DFT results

- Bi7Fe3Ti3O21 (Cm): r2SCAN+U mh* along b 0.53 m₀, hole mass along the a-axis 1.1 m₀